First-principles data

Crystal, Space group, System, Theory, Total spin moment per cell [μB], Largest atomic spin magnetic moment [μB]
rhombohedral Mg3MoO6, No. 146, "Au_Mg center (site 2 of 3), 4.76% Au-doped", DFT-PBEsol, 1, 0.386
delafossite LaCuO2, R-3m, "Eu substituting for La, 6.25% Eu", DFT-PBEsol, 6, 6.177